Computed values

When In_Si point defect close to the interface of amorphous SiO2 on amorphous InGaZnO4 (0.3 Å from interface 2 in a-SiO2, coordinated by 4 O) is calculated with r2SCAN (remark: one site in one model; the same calculation in HSE06 missed its lab check), the thermodynamic charge-state transition energy (0/-1) measured from the valence band top of amorphous InGaZnO4 is 0.10 eV.